According to LDA, Si_As in In2AlN2As (P3m1) (1 in 4) has a DOS within ~0.4 eV of E_F of 0.121 states/eV per atom. At the r²SCAN level, the (100) surface of EuRh2Ge2 (I4/mmm) (6.2 Å film) shows a surface energy per unit area of 1.53 J m-2. At the MEAM (force field) level, the (110) surface of Fe3Al5 (P4/mmm) (10.4 Å film) shows a surface energy per unit area of 1.17 J m-2. At the HISS level, the (100) surface of Na2MgSnSe4 (I-4) (10.3 Å film) shows a theoretical E_g (direct) of 3.082 eV. According to HSEsol, Cu has a DOS within ~0.4 eV of E_F of 0.247 states/eV per atom. At the r2SCAN+SOC level, Va_Rh× (12-fold site) in ZrRh5P (P4/mmm) (28-atom cell, from the pure elements) shows an energy of formation of 2.16 eV. According to PBEsol, the (100) facet of Pd3InSn (C2/m) (4.9 Å film) (remark: doubtful) has a DOS within ~0.2 eV of E_F of 0.638 states/eV per atom. At the r2SCAN+SOC level, the (110) facet of TiTa2NbC4 (P4mm) (11.0 Å film) shows a work function φ of 3.58 eV. At the HSE06 level, Mn_Si (6-fold site) in BaSi4O9 (P-6c2) (1 in 8) shows a theoretical maximum gap around the Fermi energy of 4.148 eV, a theoretical electronic gap between occupied and empty levels of 4.148 eV, a total spin magnetic moment of the cell of 3 μ_B and a max. atomic spin moment m_s of 2.715 μ_B. According to HISS, TbRu2P2 (I4/mmm) has a total magnetic moment per atom of 1.22 Bohr magnetons per atom. According to r²SCAN, Li_Pd in Fe2RhPd (P4/mmm) (1 in 8) has a DOS within ~0.4 eV of E_F of 0.573 states/eV per atom, a total spin magnetic moment of the cell of 0.000 μ_B and a max. atomic spin moment m_s of 3.146 μ_B. According to HSE06, the (11-20) facet of Co3Ag (P-6m2) (3.9 Å film) has a DOS within ~0.2 eV of E_F of 0.171 states/eV per atom, a spin polarization near the Fermi level of 39.04 % and a max. atomic spin moment m_s of 2.194 μ_B. At the HSE06 level, Ni_Mn in TiMo2Mn (F-43m) (1 in 8) shows an energy of substitution of -2.29 eV. According to PBE0, H_i× in Hf3VO8 (C2/m) (36-atom cell) (remark: doubtful) has a theoretical maximum gap around the Fermi energy of 2.468 eV. According to HSE06, the (110) facet of LaZnAl (C2/m) (11.8 Å film) (remark: doubtful: it includes the strain energy of another functional's geometry) has a surface energy per unit area of 1.39 J m-2. According to r²SCAN, Ba_i× in Ba3Fe2O5Te (P4/mmm) (33-atom cell) (remark: not the ground state) has a max. displacement of host atoms of 1.441 angstrom. According to r2SCAN+SOC, the (110) surface of CdSnSb2 (I-42d) (18.4 Å film) has an ionization potential (IP) of 4.63 eV. At the SOGGA level, YRhCd4 (F-43m) shows a bulk modulus of 102 GPa. At the HSE06 level, Ti_Sc (site 2 of 3) in Sc3InAl2N6 (Pm) (1 in 6) shows a theoretical maximum gap around the Fermi energy of 1.554 eV and a theoretical electronic gap between occupied and empty levels of 0.000 eV. At the PBEsol level, Mn2Fe4Ga2C (P4/mmm) shows a ΔE_f of -0.16 eV per atom. At the r²SCAN level, Va_Ti× in 3R-LiTiS2 (52-atom cell, from the pure elements) shows an energy of formation of 2.86 eV. At the r²SCAN level, the (010) facet of InGa2Al2Sb5 (Cm) (4.4 Å film) shows a theoretical E_g (direct) of 1.661 eV. According to r²SCAN, RbScGaF7 (Amm2) has a bulk modulus of 93 GPa. According to r²SCAN, Ta7VCr2Rh2 (Cm) has a DOS within ~0.4 eV of E_F of 0.643 states/eV per atom and a mixing energy relative to V4CrRh and Ta4CrRh in the Cmmm structure of 24.29 meV atom⁻¹.